Calculated properties

Formula, Space group, Case, Theory, Remark, ΔE_sub [eV]
Mg3YNi8, R3m, "Cd_Mg (next to 4 Mg and 12 Ni), sublattice concentration 1/12", HSE06, doubtful: it includes the strain energy of another functional's geometry, 0.60
AgCuAu2Sn2, C2/m, "In substituting for Ag, 1 in 6", HSE06, -, 0.16